DFT results

monoclinic silicon monophosphide (C2/m, #12), ultrathin sheet, 2 layers by rVV10 => electron affinity (EA) 4.13 eV
(010)-oriented orthorhombic MoW2NbSi8 surface (Cmmm, #65), 7.9 Å film by PBE => work function φ 4.46 eV
orthorhombic Nb3CN2 (Amm2, #38), neutral C_i defect, 30-atom cell by r2SCAN+D3(BJ)-ATM => DOS within ~0.4 eV of EF 0.233 states/eV per atom
tetragonal AlRe2 (I4/mmm, #139), neutral Al_Re defect, 27-atom cell by PBE => DOS within ~0.4 eV of EF 0.428 states/eV per atom
GaAlSb2 (R3m), (11-20) surface, 8.8 Å film by PBE0@PBE => electron affinity (EA) 3.44 eV
(001)-oriented bronze-phase titanium(IV) oxide surface, 12.5 Å film by revPBE => electron affinity (EA) 4.25 eV; vs experiment: TiO2 (phase not stated): electron affinity = 4 eV
Zr5C3Si2 (C2/m) by LDA => DOS within ~0.4 eV of EF 0.305 states/eV per atom
trigonal AlGa2P3 (P3m1, #156), neutral Ga_i defect, 36-atom cell, from the pure elements by PBE (remark: doubtful: it includes the strain energy of another functional's geometry) => formation enthalpy 3.02 eV